Calculated properties

compound & symmetry & system & theory & remark & result \\
\hline
SiI3* dissociation to SiI2* and I* on the Co/Si-terminated CoSi(100) surface at a preadsorbed O coverage of 7.7 nm⁻² & - & lateral cell area: 1.17 nm² & harmonic transition-state theory on r²SCAN+rVV10//rev-vdW-DF2 & the same calculation in rev-vdW-DF2 missed its lab check on clean surfaces' barriers; the surface itself rearranges; the energy of spin polarization is rev-vdW-DF2's; the layer rearranges into a lower form than its reference; the layer rearranges into a higher form than its reference, and a lower one may exist; the layer has a lower arrangement that the search missed; the saddle has no imaginary mode on a rigid slab; the slab's lower magnetic state isn't used; may be too fast, as any rise to the separated fragments isn't counted & log10 of the reverse rate constant in s⁻¹ at 300 °C, per site at unit coverages 3.6 \\
AlN & P63mc & wurtzite structure, in compression along [0001], other stresses relaxed & r2SCAN & - & length of the most stretched Al–N bond at 0% compressive strain 1.887 Å; length of the most stretched Al–N bond at 0.8% compressive strain 1.885 Å; length of the most stretched Al–N bond at 2% compressive strain 1.883 Å; length of the most stretched Al–N bond at 4% compressive strain 1.880 Å; length of the most stretched Al–N bond at 6% compressive strain 1.878 Å; length of the most stretched Al–N bond at 8% compressive strain 1.877 Å \\
the reaction C6H6* → CHCHCHCHCHCH* on Al-terminated γ-TiAl(110) & - & - & r²SCAN+rVV10//rev-vdW-DF2 & the same calculation in rev-vdW-DF2 missed its lab check; the slab's lower magnetic state isn't used & activation energy from the adsorbed reactant 1.33 eV; Ea,app (from the gas-phase reactant) 0.83 eV \\
hexagonal Co & P6_3/mmc & B interstitial migration, ferromagnetic state & r²SCAN on rescaled RPBE geometries & the same calculation in RPBE missed its lab check on diffusivities; this functional tends to overestimate metals' moments & migration energy for three-dimensional diffusion excluding zero-point energy 1.43 eV; Em for 3D diffusion (incl. RPBE ZPE) 1.40 eV \\
an N vacancy near the interface of Si3N4 on Si(001) & - & 0.3 Å into the amorphous Si3N4 from interface 1, at a site bonded to 3 Si & HSE06 & one site in one model; a nearby site is lower; a lower state of another sort isn't counted; the carrier is trapped on other atoms nearby; the defect moves or rebonds away from this site; not converged with the cell's size; this method missed its lab check; includes rebonding & charge transition level above the Si VBM for +1 → 0, at the fixed geometry of the initial charge state 0.56 eV; E(q = 0, geometry of q = +1) − E(q = 0, relaxed geometry) 0.56 eV; configuration coordinate displacement ΔQ for the +1/0 transition 9.8 amu^½ Å \\
amorphous WO3 with 4.1 × 10¹⁴ OH/cm² (model of W native oxide) & - & reaction MoO2(acac)2 → MoO2(acac)* + acac* (MoO2(acac)2 = bis(acetylacetonato)dioxomolybdenum), slab cell with a surface area of 1.46 nm² & HSE06-D3(BJ)//r²SCAN+rVV10 & r2SCAN+rVV10 missed its lab check on barriers; from a constrained structure, not a true saddle; one patch of a glass that a learned potential made & activation energy Ea referenced to the adsorbed state 2.00 eV; apparent barrier (transition state vs. separated reactants) 0.50 eV \\
H-terminated Si(001)-(2×1) under −3.0% biaxial strain & - & neutral Sn atom on Si's site, lateral cell size 2.22 nm² & HSE06-D3(BJ)//r²SCAN+rVV10 & its k-points omit Γ, so the gap may be too wide & calculated gap of the thin slab with its surface states (with Sn in the fourth atomic layer (between the dimer rows)) 1.54 eV; highest occupied level of the slab (with Sn in the fourth atomic layer (between the dimer rows), relative to vacuum) -5.10 eV; lowest unoccupied level of the slab (with Sn in the fourth atomic layer (between the dimer rows), relative to vacuum) -3.56 eV; calculated gap of the thin slab with its surface states (with Sn in the fourth atomic layer (under a dimer row)) 1.54 eV; highest occupied level of the slab (with Sn in the fourth atomic layer (under a dimer row), relative to vacuum) -5.11 eV; lowest unoccupied level of the slab (with Sn in the fourth atomic layer (under a dimer row), relative to vacuum) -3.57 eV \\
free pair of neutral aluminum and gallium atoms & - & most stable electronic state found within the spin-unrestricted approach & scalar-relativistic r²SCAN & - & expectation value of S² at a separation of 0.2 Å 2.00; expectation value of S² at a separation of 0.25 Å 0.00; expectation value of S² at a separation of 0.3 Å 0.00; expectation value of S² at a separation of 0.35 Å 0.00; expectation value of S² at a separation of 0.4 Å 0.00; expectation value of S² at a separation of 0.45 Å 0.00 \\
amorphous InGaZnO4 of low density (5.24 g/cm³) & - & In atom (bonded to 6 O; to 5 O without the defect; 2.72 Å from the defect) at interstitial H (charge -1; as a hydroxyl; nearest metals Zn at 2.4 Å, Ga at 2.6 Å, In at 2.6 Å, In at 2.7 Å and Ga at 2.9 Å) & LAK on r²SCAN geometries & such values missed their lab check, which had only other elements; a learned potential made the glass; metals trap two of the electrons, and in HSE06 such forms are almost never as stable as charge +1 & quadrupole coupling constant C_Q of ¹¹⁵In 175 MHz \\
amorphous In-Ga-Zn oxide (In:Ga:Zn = 1:1:2) & - & O atom (bonded to 1 In, 1 Ga and 1 Zn; 2.94 Å from the defect) at interstitial H (charge -1; as a hydroxyl; nearest metals Ga at 2.5 Å, Zn at 2.8 Å, In at 2.9 Å, Ga at 3.0 Å and Zn at 3.3 Å) & HSE06 on r²SCAN geometries & such values missed their lab check; a learned potential made the glass; metals trap two of the electrons, and in HSE06 such forms are almost never as stable as charge +1; includes a lasting rearrangement of the glass & oxygen-17 quadrupolar coupling C_Q 5.65 MHz \\
zincblende Ge0.5Si0.5 & - & modeled as an ordered crystal & r²SCAN + Boltzmann transport (3- and 4-phonon and isotope scattering) & not checked against measurements; the real, disordered material conducts heat much less well & phonon thermal conductivity at room temperature with mean free paths limited to 20 nm by boundary scattering 10.4 W/mK; phonon thermal conductivity at room temperature with mean free paths limited to 100 nm by boundary scattering 29.5 W/mK; phonon thermal conductivity at room temperature with mean free paths limited to 1000 nm by boundary scattering 73.0 W/mK \\
wurtzite AlN with Y on 4.17% of the cation sites & - & stress-free, one quasi-random Al46Y2N48 cell, lowest unconstrained path found for polarization reversal in 48 formula units & PBEsol & not checked against measurements & energy barrier for polarization reversal 82.0 meV per formula unit \\